Calculated properties

Compound, Symmetry, Case, Functional, Remark, Surface energy [J/m²]
rock-salt LaS, Fm-3m, "(001) surface, 8.7 Å film", PET-MAD-S 1.6 (machine-learned potential), -, 0.6
zirconium cobalt hydride, "Cmcm, no. 63", "(100)-oriented surface, 3.5 Å slab", PET-OMat-S (machine-learned potential), -, 1.3
Ta-W compound TaW, "Cmm2, no. 35", "(010)-oriented surface, 6.9 Å slab", PET-MAD-S 1.6 (machine-learned potential), -, 3.0
Ag-Al compound AgAl, "R-3m, no. 166", "(11-20)-oriented surface, 13.3 Å slab", LDA, -, 1.1
indium gallium aluminum arsenide InGaAlAs₃, "P3m1, no. 156", "(11-20)-oriented surface, 4.1 Å slab", PET-OMat-S (machine-learned potential), -, 0.4
rhombohedral antimony, -, "(11-20)-oriented surface, 13.1 Å slab", MACE-MPA-0 (machine-learned potential), -, 0.4
CdZnSe2, P3m1, "(11-20) surface, 8.3 Å film", PW91, doubtful: it includes the strain energy of another functional's geometry, 0.2
Ta2NbCN2, Amm2, "(010) surface, 18.3 Å film", r2SCAN+rVV10, doubtful: it includes the strain energy of another functional's geometry, 3.7